1. F- and NH-bearing amorphous Si3N4, restructured, with 6.9 HF/nm² adsorbed, reaction HF(g) → HF(surface, split or whole), 1.16 nm^2 surface supercell: HSE06//r2SCAN+rVV10 (remark: not checked against measurements; a rebuilt layer, which a real surface needn't reach; its edge-sharing tetrahedra may be unusually reactive; one patch of a glass that a learned potential made) mean differential reaction energy over the range from zero to this coverage -1.68 eV, coverage-averaged reaction energy, 5.2 nm⁻² → this coverage -1.34 eV
2. Lu2Au2In in P4/mbm, no. 127, (001) single crystal, in-plane transport perpendicular to [100], fully diffuse surface scattering (p = 0): RPBE + a Boltzmann size-effect model (remark: not checked against measurements; its bulk resistivity comes from a calculation that missed its lab check; the phonons aren't converged; the lattice has imaginary phonons at 295 K in one or more functionals) thin-film resistivity at 295 K and 5 nm thickness 69.1 micro-ohm cm, thin-film resistivity at 295 K and 10 nm thickness 62.1 micro-ohm cm, thin-film resistivity at 295 K and 20 nm thickness 58.5 micro-ohm cm
3. amorphous HfO2 with 6.7 OH per nm², reaction O-H* + Ta(NtBu)(NEt2)3 → O-Ta(NtBu)(NEt2)2* + HNEt2 (first ligand exchange), 1.19 nm² cell: rev-vdW-DF2//r2SCAN+rVV10 (remark: not checked against measurements; one patch of a glass that a learned potential made; other bonds change too) ΔE_rxn from the separated reactants to the separated products -1.60 eV, energy of reaction from isolated reactants to adsorbed products, before any product desorbs -2.12 eV, ΔE_des of the gaseous product 0.53 eV
4. SiMe3Cl adsorbed on α-cristobalite SiO2(101) with 4.9 OCH3 per nm², coverage 0.61 per nm², intact: ωB97M-V//r2SCAN+rVV10 (remark: not checked against measurements; distant slab atoms move, so it may depend on the cell's size) binding energy to the surface (negative if bound) -0.45 eV